DFT results

PBEsol ΔSCF on r2SCAN+rVV10 geometries gives an F atom (bonded to Si of the surface; 2.0 Å below the adsorbate-free surface's top heavy atom) of reacted XeF2 (split into Xe (with no bond to the surface) and 2 × F (on Si)) on 2×1-reconstructed Si(100) slab with both atoms of every dimer singly Cl-terminated (coverage 0.85 per nm²) (remark: not checked against measurements; other products may be lower) a F 1s binding energy shift relative to F bonded to Xe in gas-phase XeF2 of -0.48 eV. GGA-PBEsol gives cobalt silicide (CoSi2) in #225 (fluorite-type structure, in uniaxial strain normal to (110), lateral lattice held) (remark: past the first instability in r2SCAN) a true stress in tension at 33% strain of 31.1 GPa. RPBE on rescaled r2SCAN geometries gives the Si-F pair (Si on Al's site and F off-centre on a vacant Al site) in Al in #225 (108-site supercell, 3.23 Å apart, on lattice sites 2.82 Å apart, sharing 1 host neighbour, F beside 3 Al) (remark: the same calculation in r2SCAN missed its lab check on indium's pairs in Cu and Ag; takes r2SCAN's k-mesh correction, which is too large for this functional; may include binding to the vacancy beside F) a binding energy (positive for attraction) of 0.075 eV. RPBE//rev-vdW-DF2 gives an intermetallic Ni2Al3(10-12) slab in #164 (outer planes as cut: AlNi/AlNi/Al/AlNi at depths of 0.0/0.5/1.3/2.0 Å, axes: 4.0 × 4.0 × 4.9 Å) (remark: not checked against measurements) a work function of 4.50 eV. r²SCAN predicts that an O vacancy in a stack of amorphous HfO2 and amorphous SiO2 between TiN(001) electrodes with 1.7 more O per nm² (4.5 Å from the electrode's outer plane at interface 1 (with the amorphous HfO2), in the amorphous HfO2, at a site bonded to 3 Hf, 8.6×10¹³ per cm²) (remark: one site in one model; only metastable here; not checked against measurements) has an E_form (EF = electrode Fermi level, μ referenced to molecular O2) of 6.83 eV, an E_scav(O), this site → interstitial in the electrode interior (negative = exothermic) of 8.36 eV, a ΔE_scav for O from this site into a N vacancy already present in the electrode (< 0 favourable) of 2.25 eV and an energy cost of taking O from this site to the nearer interface (negative = energy gain) of 2.14 eV. r²SCAN gives Cl migration by the vacancy mechanism in HfSiO4 in I41/amd (path: the lowest for long-range travel, on O's site, paired with a vacancy of O, charge +3) (remark: a rival form or path lies close; not checked against measurements) a migration volume ΔVm = ∂Em/∂P of 3.0 Å^3, a strain derivative of the migration barrier for biaxial strain in the (001) plane (tensile positive) of -21 meV/%, a min. dE_m/dε over orientations (uniaxial stress ∥ [100], tensile ε > 0) of -158 meV/% and a largest (most positive) strain coefficient of the migration energy among orientations, under uniaxial tension along [100] of 139 meV/%. rev-vdW-DF2 predicts that the surface reaction HCN_ads → CN_ads + H_ads on NiSi(111), Ni/Si termination (remark: not checked against measurements) has a reaction energy with each species adsorbed separately of 0.58 eV. r2SCAN+rVV10 predicts that wurtzite-structure AlN containing 8.33 at.% magnesium and 8.33 at.% silicon relative to total cations ((0001) film at +1% biaxial strain, one quasi-random Al40Mg4Si4N48 cell) (remark: not checked against measurements) has a κ⊥ (static, perpendicular to c, fixed strain) of 8.13 and an ε33^S (static) of 9.50. r2SCAN on HSE06 geometries gives the Ti_Hf defect in hafnium zirconium oxide (HfZrO4) in #7 (polar orthorhombic phase, Hf and Zr in alternate (001) planes, charge -1, spin 1/2, about C1 symmetry, nucleus: O with 1 Ti at 2.06 Å, 1 Zr at 2.09 Å and 1 Hf at 2.11 Å, 2.06 Å from the atom with the most spin) (remark: in a test radical the isotropic part was over 25% off the all-electron value) a ¹⁷O isotropic hyperfine coupling constant of 1.61 MHz and an anisotropic ¹⁷O hyperfine coupling constant b (A∥ = a + 2b) of -1.86 MHz. HSE06 on r2SCAN geometries gives a Zn atom (bonded to 4 O at 1.88 to 2.07 Å) in amorphous phase of In-Ga-Zn-O with 5:1:6 cation stoichiometry (defect-free, quenched sample 4) (remark: such values missed their lab check; a learned potential made the glass) a QCC C_Q for Zn-67 of -27.5 MHz. LAK on r2SCAN geometries gives β-Ga2O3 (C2/m) containing H_O defects at 6.3×10²⁰ cm⁻³ (1.11% of all O sites) (periodic array of neutral dopants, site beside 3 Ga (1 of them tetrahedral), at the undoped r2SCAN lattice, site symmetry m, no spin-orbit coupling) (remark: the same calculation in HSE06 missed its lab check; another form is close in energy, and other methods may prefer it) a Fermi level relative to the valence band maximum of 4.088 eV, an upward shift of the absorption onset energy of 0.852 eV, a conduction-electron optical mass m_opt of 0.412 mₑ and a bare plasma frequency ωp of 1.46 eV. r2SCAN-D4//ωB97X-D3(BJ) gives the gas-phase dissociative ionization e⁻ + Mg(NEtMe)(OH) → Mg(OH)⁺ + NEtMe + 2 e⁻ (remark: not checked against measurements) an Eth (thermochemical, 0 K) of 10.12 eV.